Computed values

According to PBEsol ΔSCF on HSE06 geometries, an O atom (bonded to 2 Si at 1.59 to 1.78 Å with an angle of 120°; 2.3 Å from the defect's centre; 5.8 Å into the amorphous SiO2 from the other interface) at interstitial H (charge -1; 6.0 Å into the amorphous SiO2 from the interface) in a stack of SiO<sub>2</sub>/Si(111) interface (remark: atoms' shifts narrowly missed their lab check; one small model of the interface) has a core-level O 1s binding-energy shift (relative to the same atom without the defect) of -2.44 eV, an initial-state part of the O 1s shift (relative to the same atom without the defect) of -1.98 eV and a final-state (screening) part of the O 1s shift (relative to the same atom without the defect) of -0.46 eV.
According to PBEsol ΔSCF on HSE06 geometries, an O atom (bonded to 4 Hf at 2.05 to 2.30 Å; 2.5 Å from the defect's centre; 3.4 Å into the amorphous HfO2 from the interface) at an O vacancy (charge +2; 2.7 Å into the amorphous HfO2 from the interface) in a stack of HfO2 on Si(001) (remark: atoms' shifts narrowly missed their lab check; one small model of the interface; includes a wider rearrangement of the stack; atoms move off their sites) has a core-level O 1s binding-energy shift (relative to the same atom without the defect) of 0.64 eV, an initial-state part of the O 1s shift (relative to the same atom without the defect) of 0.61 eV and a final-state (screening) part of the O 1s shift (relative to the same atom without the defect) of 0.03 eV.
According to r2SCAN ΔSCF on r2SCAN+rVV10 geometries, an O atom (bonded to C, and to La of the surface; accepting an H bond from O) of intact adsorbed acetylacetone (enol) on hydroxylated hexagonal La2O3(0001), with 10.0 OH per nm² (coverage 0.83 per nm²) (remark: not checked against measurements; one of several forms of this termination; the surface is metastable, as it has a lower form; at best metastable, as a reacted form is lower; a bond of the surface opens; a little less sure, as it converged slowly) has a core-level O 1s binding-energy shift (relative to O bonded to C in gaseous Hacac) of -2.77 eV and a final-state (screening) part of the O 1s shift (relative to O bonded to C in gaseous Hacac) of -1.30 eV.
According to PBEsol ΔSCF on r2SCAN geometries, a pair made of the Li interstitial and Sn substituting for Hf in monoclinic hafnia (space group P2<sub>1</sub>/c, #14) (charge +1, atom: O with 1 Li at 2.02 Å, 1 Sn at 2.15 Å and 3 Hf at 2.25 to 2.37 Å, 2.0 Å from the defect) (remark: such values missed their lab check) has a core-level O 1s binding-energy shift (relative to the same site in the perfect crystal) of 0.36 eV and a core-level O 1s binding-energy shift (relative to the mean over O's sites in the perfect crystal) of 0.60 eV.
According to LAK ΔSCF on r2SCAN geometries, an O atom (neighbours Ga at 1.85 Å (which has 4 O), Zn at 1.93 Å (4 O), Zn at 2.08 Å (4 O); 2.67 Å from the defect) at interstitial H (charge -1; as H on metal; nearest metals Zn at 1.6 Å, Zn at 1.7 Å, Zn at 2.8 Å, Zn at 3.1 Å and Zn at 3.2 Å) in amorphous Ga-Zn oxide (Ga:Zn = 1:5) (remark: not checked against measurements; a learned potential made the glass; usually not the lowest form at this charge; includes a lasting rearrangement of the glass; without the cell's charged background, about 0.2 eV higher per unit of positive charge) has a core-level O 1s binding-energy shift (relative to its element's mean in the defect-free film) of -0.27 eV.
At the r2SCAN ΔSCF level, Au substituting for Zr in monoclinic zirconium dioxide (charge -1, atom: O with 3 Zr at 2.05 to 2.18 Å, 3.0 Å from the defect) (remark: such values missed their lab check) shows a core-level O 1s binding-energy shift (relative to the same site in the perfect crystal) of -0.91 eV, a core-level O 1s binding-energy shift (relative to the mean over O's sites in the perfect crystal) of -0.69 eV, an initial-state part of the O 1s shift (relative to the same site in the perfect crystal) of -0.84 eV and a final-state (screening) part of the O 1s shift (relative to the same site in the perfect crystal) of -0.07 eV.
At the LAK ΔSCF on r2SCAN geometries level, an O atom (neighbours Ga at 1.85 Å (which has 5 O), Ga at 1.90 Å (6 O), Ga at 1.95 Å (5 O); 3.39 Å from the defect) at an O vacancy holding one H (charge +1; as H on metal; the missing O was bonded to 1 In and 2 Ga; nearest metals Ga at 1.9 Å, In at 2.3 Å, Ga at 2.8 Å, In at 3.5 Å and In at 3.6 Å) in amorphous In-Ga oxide (In:Ga = 1:1) (remark: not checked against measurements; a learned potential made the glass; without the cell's charged background, about 0.2 eV higher per unit of positive charge) shows a core-level O 1s binding-energy shift (relative to its element's mean in the defect-free film) of -0.62 eV.
According to LAK ΔSCF on r2SCAN geometries, the O atom (of those within 4 Å) whose 1s level changes most at an O vacancy holding one H (charge -1; with two electrons trapped on metals) in amorphous InGaZnO4 (remark: not checked against measurements; a learned potential made the glass; without the cell's charged background, about 0.2 eV higher per unit of positive charge; most sites may ionize in a larger cell; some sites aren't minima in HSE06; some sites include a lasting rearrangement of the glass; most sites are probably less stable than at charge +1) has a core-level O 1s binding-energy shift (relative to its element's mean in the defect-free film, mean over the 7 sites where it's bonded to 2 In, 1 Ga and 1 Zn) of 0.15 eV, a core-level O 1s binding-energy shift (relative to its element's mean in the defect-free film, mean over the 4 sites where it's bonded to 2 In and 2 Zn) of -0.51 eV, a core-level O 1s binding-energy shift (relative to its element's mean in the defect-free film, mean over the 7 sites where it's bonded to 1 In, 1 Ga and 1 Zn) of -0.37 eV, a core-level O 1s binding-energy shift (relative to its element's mean in the defect-free film, mean over the 5 sites where it's bonded to 1 In, 1 Ga and 2 Zn) of 0.04 eV and a core-level O 1s binding-energy shift (relative to its element's mean in the defect-free film, mean over the 6 sites where it's bonded to 1 In and 3 Zn) of -0.87 eV.